* AuCa2Ba (space group #63): DFT (r2SCAN) unscreened plasma frequency 2.69 eV, root-mean-square Fermi velocity 3.32 ×10⁵ m/s, ρ_0 × λ 24.3 ×10⁻¹⁶ Ω m², min. plasma freq. 2.63 eV, maximum plasma frequency 2.77 eV, ρ_0λ along the best axis 22.5 ×10⁻¹⁶ Ω m²
* Ag5ScF8 (space group I-4): DFT (r2SCAN) in-plane (ab) hole effective mass 3.2 m0